the aqueous cleavage of the Si-N bond of SiF3-N(SiH3)2 (a cluster model of silicon nitride) by HF2⁻, 1 further explicit water, etchant at 1 mol/L, associative path
functional: ωB97M-V/C-PCM//B3LYP-D4
remark: this method missed its lab check; the change with temperature is unreliable; with so few waters the barrier may be far off; ωB97M-V's Si-N barriers are far below those from measured etch rates
log10 of the Eyring rate per bond in s⁻¹ (80 °C, 1 mol/L of etchant): 5.7

alpha-aluminium oxide, lanthanum dopant on an aluminum site (La_{Al}), overall spin moment 2 μB when the defect charge is +2, 1 μB when it is +1
functional: DFT-HSE06
transition level above valence band (+2/+1): 0.38 eV
transition level below conduction band (+2/+1): 7.74 eV

monoclinic ZrO2 in P21/c, Cl on O's site next to a vacancy of O, charge 0, spin 1/2, on the O site with 3 Zr at a mean 2.09 Å and the O site with 3 Zr at a mean 2.09 Å, about C1 symmetry, nucleus: Cl with 4 Zr at 2.42 to 3.11 Å and 2 O at 2.69 to 2.71 Å, part of the defect, 2.42 Å from the atom with the most spin
functional: DFT-HSE06
quadrupole coupling eQVzz/h of ³⁵Cl: 11.1 MHz
field-gradient asymmetry η: 0.53
net spin on the atom (in its Voronoi cell): 0.034 electrons
net d spin on the atom (in its PAW sphere): 0.008 electrons

the gas-phase oxidative addition RhCl(CO) + HF → RhHClF(CO)
functional: ωB97X-D3(BJ)
activation entropy at 298 K and 1 bar (from separated reactants, singlet path): -129.8 J/(mol K)
zero-point contribution to the activation enthalpy (from separated reactants, singlet path): -0.8 kJ/mol

tetragonal KNbO3(001) thin film (space group P4mm) with vanadium (001) top and bottom electrodes shorted together, 16 cation planes thick, ending in NbO2 below and KO above, bcc V strained to fit the film, abrupt single-domain model, polarized away from the top interface
functional: r2SCAN+rVV10
remark: not checked against measurements
mean out-of-plane polar cation-anion offset in the bulk: 0.14 Å

CH3 on N(CH3)2-precovered Mo(110) (4.5 N(CH3)2/nm²), surface cell area 1.12 nm²
functional: RPBE//rev-vdW-DF2
remark: the same calculation in rev-vdW-DF2 missed its lab check on clean surfaces; the layer rearranges into a higher form than its reference, and a lower one may exist
adsorption energy (negative if bound): -1.21 eV
change in adsorption energy from the clean surface (positive if weaker): 0.83 eV

single adatom of Ni at a step of type A (square microfacet) on Pd(111)
functional: transition-state theory on RPBE with PBEsol's prefactor
remark: the same calculation in r2SCAN+rVV10 missed its lab check on barriers; the slab's magnetism may be an artefact; the prefactor is assumed, and may be tenfold off
rate per path of descending the step by exchange (25 °C): 8.9e+07 s⁻¹
rate per path of descending the step by exchange (100 °C): 7.1e+08 s⁻¹
rate per path of descending the step by exchange (250 °C): 7.6e+09 s⁻¹
rate per path of descending the step by exchange (400 °C): 2.8e+10 s⁻¹

reaction Ru(EtCp)* + O* → Ru(cyclo[C(CHCH3)CHCHCHCH])* + OH* on Ru(0001)
functional: harmonic transition-state theory on r2SCAN+rVV10//rev-vdW-DF2
remark: the same calculation in rev-vdW-DF2 missed its lab check on barriers; an adsorbate's ring lies on the surface, and has nearly left its metal; the barrier may be too low, as DFT didn't follow the whole path
log10 of the backward rate constant in s⁻¹ (300 °C, per site at unit coverages): 4.7

silicon (100) (clean p(2×2) buckled-dimer starting surface, added fluorine coverage 13.5 nm⁻²), one impact of a neutral 50 eV Ar atom, polar angle 0°, aim 0.1 Å from highest Si, trajectory clearing an F at 0.8 Å above the top by 1.30 Å and an F at 0.6 Å above the top by 1.50 Å, T_slab = 0 K
functional: r2SCAN molecular dynamics
remark: not checked against measurements; the slab is thin for this impact; one trajectory, not a mean
number of the slab's bonds left broken (between the atoms that remain, after relaxing): 16
number of new bonds in the slab (between the atoms that remain, after relaxing): 15

C2H5 adsorbed on the MeCp-precovered Ir(111) surface (1.9 MeCp/nm²), surface cell area 1.61 nm²
functional: r2SCAN+rVV10//rev-vdW-DF2
remark: the same calculation in rev-vdW-DF2 missed its lab check on clean surfaces
formation energy (against CH4(g) and H2(g)): 0.88 eV

cubic Y2O3 in Ia-3, Zr on Y's site, charge -1, on the Y site with 6 O at 2.25 to 2.33 Å, atom: Zr with 6 O at 2.11 to 2.74 Å, part of the defect
functional: DFT-r2SCAN
Bader charge of Zr (ground state): 1.79 e

trimolybdenum silicide in Pm-3n, helium interstitial defect (He_{i}), energetically preferred site, He with 3 Mo and 2 Si neighbors
functional: DFT-r2SCAN
remark: rough, from a coarse k-mesh
relaxation volume: 6.9 Å³

amorphous InGaZnO4, O atom (bonded to 3 In; to 3 In and 1 Zn without the defect; 2.94 Å from the defect) at an O vacancy with one H 2.7 Å away (charge -1; as H on metal; the missing O was bonded to 1 In and 2 Zn; the metals nearest to the vacant site are Zn at 1.2 Å, Zn at 1.8 Å, In at 2.3 Å, Ga at 2.9 Å and Ga at 2.9 Å)
functional: DFT-r2SCAN
remark: not checked against measurements; a learned potential made the glass; metals trap two of the electrons, and in HSE06 such forms are almost never as stable as charge +1; without the cell's charged background, about 0.2 eV higher per unit of positive charge; with the core hole its sign may differ
initial-state O 1s binding-energy shift (relative to its element's mean in the defect-free film): -0.37 eV
initial-state O 1s binding-energy shift (relative to the same atom without the defect): -0.05 eV

interstitial F at the coincidence heterointerface joining Al-terminated θ-phase CuAl2(001) to N-terminated WC-structured TaN(0001), 1 solute per 1.08 nm², 3:15 surface unit cell match, twist angle 15°, TaN strain 0.1% and -3.7%
functional: DFT-r2SCAN
remark: not checked against measurements; an idealized interface, with no sites tried inside the TaN; it's nearly two separate defects in one place; the fracture surfaces are metastable; the host has moments that may be an artifact; the conductor would break within itself first
free-surface segregation energy from an interstitial site in bulk CuAl2 (negative if bound) (solute on the TaN fracture surface): -2.36 eV

amorphous indium gallium zinc oxide with an atomic ratio of In:Ga:Zn = 2:1:2, Ga atom (bonded to 4 O; 3.60 Å from the defect) at an O vacancy with one H 2.3 Å away (charge -1; as H on metal; the missing O was bonded to 2 In and 1 Zn; the metals nearest to the vacant site are In at 1.6 Å, In at 1.8 Å, Zn at 2.3 Å, Zn at 2.8 Å and Zn at 3.3 Å)
functional: HSE06 on r2SCAN geometries
remark: such values missed their lab check; a learned potential made the glass; metals trap two of the electrons, and in HSE06 such forms are almost never as stable as charge +1
quadrupole coupling C_Q of ⁷¹Ga: 30.9 MHz

near-interface V_Ga at the Al2O3/In0.5Ga0.5As(001) interface, As-terminated, 8.4 Å into the In0.5Ga0.5As from interface 2, lower As-terminated (001) In0.5Ga0.5As surface against Al2O3, 4 As nearest neighbours
functional: DFT-HSE06
remark: one site in one model; the defect moves or rebonds away from this site
net spin moment (charge state 0): 1 μB
shortest distance across the vacancy, As-As (charge state 0): 2.48 Å
largest Hirshfeld spin of one atom, on Ga (charge state 0): 0.35 μB

amorphous Ga-Zn oxide (Ga:Zn = 2:1), O atom (bonded to 3 Ga; 3.11 Å from the defect) at an O vacancy (charge 0; the missing O was bonded to 2 Ga and 2 Zn; nearest metals Zn at 2.1 Å, Ga at 2.2 Å, Ga at 2.2 Å, Zn at 2.3 Å and Ga at 3.5 Å)
functional: HSE06 on r2SCAN geometries
remark: such values missed their lab check; a learned potential made the glass; the sign means little, as η is near 1
quadrupole coupling C_Q of ¹⁷O: 4.22 MHz

BiSbTe3 in P2/m, platinum dopant on an antimony site (Pt_{Sb}), alloy with ordered site occupancies
functional: r2SCAN+rVV10
Bader charge of the Pt atom (defect charge +1): -0.28 e
Bader charge of the Pt atom (defect charge -1): -0.34 e

orthorhombic antimony(III) selenide, molybdenum interstitial defect (Mo_{i})
functional: DD-RSH-CAM
remark: a lower state may be missing; less sure for a partly filled d or f shell; a charge may not be stable; this method missed its lab check
transition level above valence band (-2/-3): 1.31 eV
transition level below conduction band (-2/-3): 0.06 eV
transition level above valence band (-3/-4): 1.31 eV
transition level below conduction band (-3/-4): 0.06 eV

tin at the coincidence-lattice interface of rhodium (111) with the tantalum-terminated (0001) face of WC-type TaN, 1 solute per 1.00 nm², 16:13 surface unit cell match, twist angle 13.9°, TaN strain 1.5% and 1.5%
functional: DFT-r2SCAN
remark: not checked against measurements; an idealized interface, with no sites tried inside the TaN; the host has moments that may be an artifact; the conductor would break within itself first
free-surface segregation energy from a substitutional site in bulk Rh (negative if bound) (solute on the Rh fracture surface): -1.45 eV

cubic diamond (carbon), aluminum–aluminum defect pair (Al_{C}–Al_{C}), most favourable atomic arrangement for each defect charge
functional: DFT-HSE06
transition level above the valence band top at a hydrostatic volume change of -1.5% (+1/0): 0.549 eV
transition level above the valence band top at a hydrostatic volume change of +1.5% (+1/0): 0.521 eV
transition level above the valence band top at -2% biaxial strain in the (001) plane in the most favourable orientation (+1/0): 0.531 eV
transition level above the valence band top at +2% biaxial strain in the (001) plane in the most favourable orientation (+1/0): 0.328 eV
transition level above the valence band top at -1% strain under uniaxial stress along [110] in the most favourable orientation (+1/0): 0.474 eV
transition level above the valence band top at +1% strain under uniaxial stress along [110] in the most favourable orientation (+1/0): 0.492 eV

amorphous In2O3, O atom (bonded to 4 In at 2.18 to 2.28 Å) (the higher in coupling of 2 such), undefected host, quenched structure no. 5
functional: LAK on r2SCAN geometries
remark: such values missed their lab check; a learned potential made the glass; the sign means little, as η is near 1
quadrupole coupling C_Q of ¹⁷O: 2.29 MHz

(0001) slab in vacuum with 10 cation layers cleaved from bulk wurtzite ZnO (space group P6_3mc), (2×2) cell, F⁻(ads) on the + face, H⁺(ads) on the − face, 2 of each per 36 Å²
functional: PBEsol on r2SCAN+rVV10 geometries
remark: not checked against measurements
surface energy (mean of both faces, relative to the crystal and free HF at 0 K): 0.32 J/m²
energy relative to the bulk wurtzite (P63mc) phase and free HF at 0 K: 36.5 meV per cation
energy change from the bare film (per pair of charges put on the faces, taking up HF, negative if favorable): -3.331 eV

amorphous indium gallium zinc oxide with an atomic ratio of In:Ga:Zn = 5:1:3, O atom (of a hydroxyl; neighbours Zn at 2.02 Å (which has 5 O), In at 2.17 Å (5 O), In at 2.54 Å (6 O); H at 1.007 Å; 1.01 Å from the defect) at interstitial H (charge -1; as a hydroxyl; nearest metals Zn at 2.3 Å, In at 2.6 Å, Ga at 2.8 Å, In at 2.9 Å and Zn at 3.0 Å)
functional: DFT-r2SCAN
remark: such values missed their lab check; a learned potential made the glass; it may ionize in a larger cell; metals trap two of the electrons, and in HSE06 such forms are almost never as stable as charge +1
quadrupole coupling C_Q of ¹⁷O: -3.83 MHz
field-gradient asymmetry η: 0.41

ScF3(100) at its sixfold site, ligand transfer F* + Hacac → acac* + HF, which hands acac to a top Sc atom (originally bonded to 6 F), 1.62 nm² cell
functional: ωB97M-V//r2SCAN+rVV10
remark: not checked against measurements
energy of the most strongly bound state found (relative to the separated reactants): -2.26 eV
reaction energy (from the most strongly bound state found to the separated products): 1.28 eV

atomic H on Al-precovered (15.8 nm⁻²) Al/Rh-terminated RhAl(110), surface cell area 1.01 nm²
functional: r2SCAN+rVV10//rev-vdW-DF2
remark: the same calculation in rev-vdW-DF2 missed its lab check on clean surfaces; the surface itself rearranges
formation energy (against H2(g)): 0.00 eV
change in adsorption energy from the clean surface (positive if weaker): 0.60 eV

Ge-centred dangling bond with O₂Ge back-bonds near the interface of GeO2 on Ge(001), model #2, 1.1 Å into the amorphous GeO2 from interface 1, total charge 0, reaction: Ge• + HCl → Ge-Cl + H
functional: DFT-HSE06
remark: one path at one site in one model; the released atom ends up bonded, not free; may include a change elsewhere in the stack; the start is hardly a minimum; not checked against measurements
forward barrier: 0.02 eV

tantalum mononitride in Fm-3m, free-standing (100) nanofilm (thickness 1.76 nm), 8-monolayer film, J ∥ [001], 300 K
functional: PBEsol + non-self-consistent spin-orbit coupling on rescaled r2SCAN geometries
remark: not checked against measurements
ballistic conductance per width: 22.6 G₀/nm
ballistic conductance per cross-sectional area: 1.00 ×10¹⁵ S/m²
ratio to the bulk's ballistic conductance per area: 0.710
ratio to the bulk's conductivity (at the same constant relaxation time): 0.561

zinc-blende gallium(III) arsenide, zinc–vacancy defect pair (Zn_{Ga}–V_{As}), overall spin moment 0 μB when the defect charge is +2, 1 μB when it is +1
functional: r2SCAN + one-dimensional multiphonon theory with HSE06 coupling
remark: one charge is never the lowest (negative U); such values missed their lab check badly, and real capture can be far faster
direct multiphonon capture cross-section at 300 K (hole capture at charge +1): 1.2e-16 cm²

α-cristobalite SiO2(101) with 4.9 single silanols per nm², surface O atom (bonded to H and Si, and to In of the adsorbate; 0.1 Å above the adsorbate-free surface's top heavy atom) beside intact adsorbed InMe2(OiPr), coverage 0.61 per nm²
functional: PBEsol ΔSCF on r2SCAN+rVV10 geometries
remark: its lab check passed, but had no case like this; at best metastable, as a reacted form is lower
core-level O 1s binding energy (from the vacuum level of the adsorbate-free surface, calibrated to one measured line): 539.15 eV
core-level O 1s binding-energy shift (relative to the substrate's own line): 1.21 eV

4H-carborundum, arsenic–boron defect pair (As_{Si}–B_{C}), 4H polytype, charge +1, spin 1/2, on the quasi-cubic site of C and the quasi-cubic site of Si, about C1 symmetry, nucleus: Si with 3 C at 1.87 to 1.90 Å and 1 B at 2.00 Å, 2.0 Å from the atom with the most spin
functional: DD-PBE0 on HSE06 geometries
remark: probably depends on the cell's size
net spin on the atom (in its Voronoi cell): 0.063 electrons

hydroxylated m-HfO2(-111) with 2.3 terminal and 2.3 bridging OH per nm², reaction O-H* + SiH4 → O-SiH3* + H2 (first ligand exchange), 1.31 nm² supercell
functional: r2SCAN+rVV10
highest occupied level of the slab (before the step, relative to vacuum): -7.02 eV
lowest unoccupied level of the slab (before the step, relative to vacuum): -2.18 eV
highest occupied level of the slab (after the step, with any gaseous product gone, relative to vacuum): -7.11 eV
lowest unoccupied level of the slab (after the step, with any gaseous product gone, relative to vacuum): -2.30 eV